compound & system & theory & remark & core-level Mg 2p3/2 binding-energy shift (relative to the substrate's own line) [eV] \\
\hline
bare (100) face of MgO & surface Mg atom (bonded to 4 O, and to 2 F of the adsorbate; 0.2 Å above the adsorbate-free surface's top heavy atom) beside reacted CF2 (split into CO (with O from the slab, on Mg) and 2 × F (on Mg)), areal coverage of 0.71 per square nanometer & PBEsol ΔSCF on r²SCAN+rVV10 geometries & its lab check passed, but had no case like this; other products may be lower & 0.49 \\